Formula	Case	Theory	Remark	Transition level above valence band of 4H-SiC (+3/+2) [eV]	Transition level above valence band of 4H-SiC (+3/+1) [eV]	Transition level above valence band of 4H-SiC (+2/+1) [eV]
O vacancy with added H near the interface of SiO2 on the polar faces of 4H-SiC (model 3)	0.8 Å deep in amorphous SiO2 measured from interface 1, SiO2 on the (0001) Si face of 4H-SiC	hybrid DFT (HSE06)	one site in one model; one charge is only metastable; the passivant doesn't stay bonded at the defect; this method missed its lab check	-0.63	-0.89	-1.15